According to PBEsol, GeC2O6 (space group C222, orthorhombic) has an E_form of -1.02 eV per atom.

At the PET-OMat-S (machine-learned potential) level, Nb4Zn2AgAl6Si3 (space group Pmm2, orthorhombic) shows an E_form of -0.27 eV per atom.

According to PET-MAD-S 1.6 (machine-learned potential), PbFBr (space group P4/nmm, tetragonal) (remark: doubtful: it includes the strain energy of another functional's geometry) has an E_form of -1.94 eV per atom.

According to PBEsol, BaTeO3 (space group P21/m, monoclinic) has an E_form of -2.03 eV per atom.

According to PBE, Cd3GeS4 (space group R3m, rhombohedral) has an E_form of -0.59 eV per atom.

At the PET-OMAD-S (machine-learned potential) level, Cd4ZnSe3S2 (space group Cm, monoclinic) shows an E_form of -0.61 eV per atom.

According to LAK, InGa2B2P5 (space group I-4m2, tetragonal) (remark: doubtful: it includes the strain energy of another functional's geometry) has an E_form of -0.19 eV per atom.

At the PBE level, Ga4As3P (space group P-43m) shows an E_form of -0.36 eV per atom.

According to TPSS, Li3NbTe4 (space group P-43m) has an E_form of -0.68 eV per atom.

At the PBE+D3(BJ) level, Sn5S7Se3 (space group Cm) shows an E_form of -0.48 eV per atom.

According to PET-OMat-S (machine-learned potential), TiSnS4 (space group Imma, orthorhombic) has an E_form of -0.77 eV per atom.

According to PBE+D3(BJ), Ga3AlAs2Bi2 (space group Pm, monoclinic) (remark: doubtful: it includes the strain energy of another functional's geometry) has an E_form of -0.07 eV per atom.

According to PET-OMat-S (machine-learned potential), Nb2TiVSe8 (space group C2/m, monoclinic) has an E_form of -0.73 eV per atom.

At the PET-OMat-S (machine-learned potential) level, Y2Sc2In2GaN7 (space group Imm2, orthorhombic) shows an E_form of -0.93 eV per atom.

At the PBEsol level, InGaAl6P6As2 (space group Cm, monoclinic) shows an E_form of -0.46 eV per atom.

At the PBE+D3 level, a sheet of Sb2Te3 shows an E_form of 0.01 eV per atom.

According to r2SCAN+rVV10, In3Al2As2P3 (space group Cm, monoclinic) (remark: doubtful: it includes the strain energy of another functional's geometry) has an E_form of -0.46 eV per atom.

At the PET-OMAD-S (machine-learned potential) level, WSn2 (space group P6222, hexagonal) shows an E_form of 0.41 eV per atom.

At the PET-OMAD-S+D3(BJ) (machine-learned potential) level, LaYGeI2 (space group P2/m, monoclinic) shows an E_form of -1.42 eV per atom.

According to r2SCAN+rVV10, Ga4AlPAs4 (space group I-4m2) (remark: doubtful: it includes the strain energy of another functional's geometry) has an E_form of -0.48 eV per atom.

At the LDA level, Cs3TaO8 (space group I-42m, tetragonal) shows an E_form of -1.73 eV per atom.

At the PET-OMat-S (machine-learned potential) level, LiAgTa2Te6 (space group C2/m, monoclinic) shows an E_form of -0.33 eV per atom.

According to LDA, Cs2CdHgCl6 (space group Fm-3m, cubic) has an E_form of -1.55 eV per atom.

According to WC, InAlO3 (space group C2/m, monoclinic) (remark: doubtful: it includes the strain energy of another functional's geometry) has an E_form of -2.28 eV per atom.